At the rev-vdW-DF2 level, N2 adsorbed on Ru(10-15) shows a minimum adsorbate–surface N–Ru distance of 2.03 Å and an adsorbate N–N bond length of 1.32 Å.